Calculated properties

amorphous ternary oxide containing gallium and zinc in a mole ratio of 2 to 1, O atom (neighbours Ga at 1.83 Å (which has 4 O), Ga at 1.93 Å (4 O), Ga at 2.11 Å (5 O); 1.51 Å from the defect) at an O vacancy (charge +2; the missing O was bonded to 3 Ga; nearest metals Ga at 1.9 Å, Ga at 1.9 Å, Ga at 2.1 Å, Ga at 3.2 Å and Zn at 3.5 Å) | r²SCAN (remark: such values missed their lab check; a learned potential made the glass; includes a lasting rearrangement of the glass) | quadrupole coupling C_Q of ¹⁷O 5.51 MHz | field-gradient asymmetry η 0.35
amorphous InGaZnO_x (In/Ga/Zn molar ratio 4/2/3), O atom (bonded to 2 In and 1 Zn; 3.75 Å from the defect) at an O vacancy with one H 3.4 Å away (charge -1; as H on metal; the missing O was bonded to 1 In, 1 Ga and 2 Zn; the metals nearest to the vacant site are In at 1.4 Å, In at 2.1 Å, In at 2.1 Å, Zn at 3.0 Å and Ga at 3.4 Å) | r²SCAN (remark: such values missed their lab check; a learned potential made the glass; metals trap two of the electrons, and in HSE06 such forms are almost never as stable as charge +1) | quadrupole coupling C_Q of ¹⁷O 5.34 MHz | field-gradient asymmetry η 0.57
amorphous InGaZnO_x (In/Ga/Zn molar ratio 1/4/1), O atom (neighbours Ga at 1.86 Å (which has 4 O), Ga at 1.96 Å (3 O), In at 2.14 Å (6 O); 2.28 Å from the defect) at an O vacancy (charge 0; the missing O was bonded to 3 Ga; nearest metals Ga at 1.2 Å, Ga at 1.7 Å, Ga at 3.0 Å, Zn at 3.1 Å and Ga at 3.5 Å) | LAK on r²SCAN geometries (remark: such values missed their lab check; a learned potential made the glass) | quadrupole coupling C_Q of ¹⁷O 5.17 MHz | field-gradient asymmetry η 0.68
amorphous Ga2O3, O atom (bonded to 3 Ga; 2.62 Å from the defect) at an O vacancy (charge 0; the missing O was bonded to 3 Ga; nearest metals Ga at 1.4 Å, Ga at 1.8 Å, Ga at 2.2 Å, Ga at 2.8 Å and Ga at 3.0 Å) | LAK on r²SCAN geometries (remark: such values missed their lab check; a learned potential made the glass) | quadrupole coupling C_Q of ¹⁷O 5.18 MHz
amorphous ternary oxide containing gallium and zinc in a mole ratio of 1 to 5, O atom (bonded to 4 Zn; 3.34 Å from the defect) at an O vacancy (charge +2; the missing O was bonded to 1 Ga and 3 Zn; nearest metals Zn at 1.8 Å, Zn at 2.1 Å, Zn at 2.3 Å, Ga at 2.5 Å and Zn at 3.2 Å) | r²SCAN (remark: such values missed their lab check; a learned potential made the glass) | quadrupole coupling C_Q of ¹⁷O -1.68 MHz | field-gradient asymmetry η 0.64
amorphous InGaZnO_x (In/Ga/Zn molar ratio 5/1/3), O atom (bonded to 2 In and 2 Zn; to 2 In and 1 Zn without the defect; 2.53 Å from the defect) at an O vacancy holding one H (charge -1; as H on metal; the missing O was bonded to 2 In and 2 Zn; nearest metals In at 1.7 Å, In at 2.0 Å, Zn at 2.3 Å, Zn at 2.9 Å and Ga at 3.6 Å) | HSE06 on r²SCAN geometries (remark: such values missed their lab check; a learned potential made the glass; it may ionize in a larger cell; metals trap two of the electrons, and in HSE06 such forms are almost never as stable as charge +1) | quadrupole coupling C_Q of ¹⁷O 2.62 MHz
amorphous InGaZnO_x (In/Ga/Zn molar ratio 10/1/1), O atom (bonded to 4 In at 2.14 to 2.19 Å), defect-free, melt-quenched sample 5 | r²SCAN (remark: such values missed their lab check; a learned potential made the glass) | quadrupole coupling C_Q of ¹⁷O 2.54 MHz | field-gradient asymmetry η 0.24
amorphous InGaZnO_x (In/Ga/Zn molar ratio 1/3/6), O atom (bonded to 1 In and 3 Zn; 3.93 Å from the defect) at an O vacancy holding two H (charge 0; as two H on metals; the missing O was bonded to 2 Ga and 1 Zn; nearest metals Ga at 1.8 Å, Ga at 1.9 Å, Zn at 2.5 Å, Ga at 2.6 Å and Zn at 3.2 Å) | LAK on r²SCAN geometries (remark: such values missed their lab check; a learned potential made the glass) | quadrupole coupling C_Q of ¹⁷O -2.36 MHz
amorphous ternary oxide containing indium and gallium in a mole ratio of 1 to 5, O atom (bonded to 3 Ga; 3.37 Å from the defect) at interstitial H (charge +1; as a hydroxyl; nearest metals Ga at 2.4 Å, Ga at 2.5 Å, Ga at 2.6 Å, Ga at 3.0 Å and Ga at 3.4 Å) | HSE06 on r²SCAN geometries (remark: such values missed their lab check; a learned potential made the glass) | quadrupole coupling C_Q of ¹⁷O 4.91 MHz
amorphous In-Zn oxide (In:Zn = 1:5), O atom (bonded to 4 Zn at 1.89 to 2.18 Å), defect-free, quenched sample 4 | r²SCAN (remark: such values missed their lab check; a learned potential made the glass) | quadrupole coupling C_Q of ¹⁷O -2.15 MHz | field-gradient asymmetry η 0.19
amorphous InGaZnO_x (In/Ga/Zn molar ratio 2/1/3), O atom (bonded to 2 In and 2 Zn at 1.96 to 2.37 Å), defect-free, melt-quenched sample 3 | HSE06 on r²SCAN geometries (remark: such values missed their lab check; a learned potential made the glass) | quadrupole coupling C_Q of ¹⁷O 2.54 MHz
amorphous ternary oxide containing indium and gallium in a mole ratio of 1 to 1, O atom (bonded to 2 In and 2 Ga; 3.03 Å from the defect) at an O vacancy (charge +2; the missing O was bonded to 3 Ga; nearest metals Ga at 2.2 Å, Ga at 2.2 Å, Ga at 2.8 Å, Ga at 2.9 Å and Ga at 3.5 Å) | HSE06 on r²SCAN geometries (remark: such values missed their lab check; a learned potential made the glass) | quadrupole coupling C_Q of ¹⁷O 3.37 MHz
amorphous InGaZnO_x (In/Ga/Zn molar ratio 3/2/1), O atom (bonded to 2 In and 1 Ga at 1.85 to 2.19 Å), defect-free, melt-quenched sample 6 | r²SCAN (remark: such values missed their lab check; a learned potential made the glass) | quadrupole coupling C_Q of ¹⁷O 4.69 MHz | field-gradient asymmetry η 0.89
amorphous In-Ga-Zn oxide (In:Ga:Zn = 1:3:2), O atom (bonded to 2 In, 1 Ga and 1 Zn; 3.46 Å from the defect) at an O vacancy holding one H (charge +1; as H on metal; the missing O was bonded to 2 In and 1 Ga; nearest metals In at 1.9 Å, In at 2.1 Å, Ga at 2.8 Å, Zn at 3.3 Å and Ga at 3.4 Å) | r²SCAN (remark: such values missed their lab check; a learned potential made the glass) | quadrupole coupling C_Q of ¹⁷O -2.81 MHz | field-gradient asymmetry η 0.25
amorphous In-Zn oxide (In:Zn = 5:1), O atom (bonded to 4 In at 2.13 to 2.26 Å), defect-free, quenched sample 3 | HSE06 on r²SCAN geometries (remark: such values missed their lab check; a learned potential made the glass) | quadrupole coupling C_Q of ¹⁷O 2.75 MHz
amorphous InGaZnO_x (In/Ga/Zn molar ratio 2/1/2), O atom (bonded to 2 In and 2 Zn; 3.53 Å from the defect) at an O vacancy holding one H (charge +1; as H on metal; the missing O was bonded to 2 Ga and 1 Zn; nearest metals Ga at 1.7 Å, Zn at 2.1 Å, Ga at 2.8 Å, Zn at 2.9 Å and In at 3.4 Å) | HSE06 on r²SCAN geometries (remark: such values missed their lab check; a learned potential made the glass; includes a lasting rearrangement of the glass) | quadrupole coupling C_Q of ¹⁷O 4.15 MHz